Calculated properties

PET-OMat-S (machine-learned potential) predicts that Ta$_{2}$Ga (space group I4/mmm, No. 139) has a bulk modulus of 171 GPa.